Computed values

Ta$_{3}$RuSe$_{8}$ (Cm), neutral V$_{Ta}$ center (site 1 of 2), supercell size: 24 atoms, reference: pure elements by DFT (r2SCAN) (remark: doubtful: it includes the strain energy of another functional's geometry) → defect formation energy 5.04 eV